When Li2BaBi2 in No. 139 is calculated with r2SCAN, the volume is 29 Å³/atom.
When Ca2Cu2Si in C2/c is calculated with r2SCAN, the volume is 19 Å³/atom.